Calculations on C$_4$Si$_3$Sn in P$\bar{4}$3m, cubic ([111] axis strained uniaxially by -0.5%) with GFN1-xTB (tight binding) (remark: without LO-TO splitting) yield a top optical phonon of 732 cm⁻¹. Calculations on CdZnAs4 in F222 with PBE (remark: without LO-TO splitting) yield a top optical phonon of 245 cm⁻¹. With PET-OMat-S (machine-learned potential), we obtain for N$_7$Nb$_5$TaTi in I4mm, tetragonal (remark: without LO-TO splitting) a top optical phonon of 566 cm⁻¹. With rVV10, we obtain for Ge$_2$SbScTe$_5$ in P3m1, trigonal (remark: without LO-TO splitting) a top optical phonon of 219 cm⁻¹.